Within HSE06, Mn$_{Al}$ in YAl$_3$N$_4$ in Cm (an ordered alloy, on the 2a site with 4 N neighbours at a mean 1.95 Å) (remark: this method missed its lab check on levels) is found to have a zero-phonon line for electron capture in charge state 0 of 2.00 eV, a structural relaxation energy after a defect of charge 0 captures an electron of 0.84 eV, an average phonon energy for electron capture in charge state 0 of 80 meV, a Huang–Rhys factor (lower bound) for electron capture in the 0 charge state of 10.5, a classical electron capture barrier for charge state 0 of 0.40 eV and a photoluminescence peak energy for radiative recombination of a conduction-band electron with the defect in charge state 0 of 1.16 eV.
Pt on In's site in In3AlAs4 in P-43m (an ordered alloy) was studied in r2SCAN+rVV10 with HSE06 band edges, where its no-phonon line energy for hole trapping by the defect in charge state -1 equals 0.70 eV.
Within HSE06, Mn$_{Mo}$ in 2H-molybdenum disulfide (remark: this method missed its lab check on levels) is found to have a zero-phonon line for electron capture in charge state 0 of 0.68 eV, a classical electron capture barrier for charge state 0 of 1.08 eV and a photoluminescence peak energy for radiative recombination of a conduction-band electron with the defect in charge state 0 of 0.60 eV.